Formula, Functional, Remark, Result
rubidium pentasulfide (001) on silicon(110), r²SCAN+rVV10, -, work of separation 1.16 J/m²; shortest distance across 2.15 Å; interface dipole -1.83 eV
hexagonal zinc sulfide (10-10)/gadolinium tantalate (11-1) heterojunction, r²SCAN+rVV10 with HSE06 band edges, 4f levels left out, valence offset (film less substrate) 2.01 eV; conduction offset (film less substrate) -0.150 eV
"gallium antimonide/Mg₀.₆₈₇₅Hg₀.₃₁₂₅Se heterostructure, pseudomorphic on GaSb(110)", HSE06 + spin-orbit coupling, this method failed a lab check: barrier for electrons, electron barrier from the first layer into the second -0.492 eV
Zr₃GeO₈(101)/bismuth tantalate (010) heterojunction, r²SCAN+rVV10 with HSE06 band edges, -, valence offset (film less substrate) -0.556 eV; conduction offset (film less substrate) 0.946 eV